Computed values

DFT-r2SCAN run on V [Im-3m, cubic] (remark: not checked against measurements) finished: squared Drude plasma energy = 67.4 eV²
DFT-r2SCAN run on Nb2SnC MAX phase (remark: not checked against measurements) finished: squared Drude plasma energy (along a) = 36.7 eV², squared Drude plasma energy (along c) = 17.8 eV²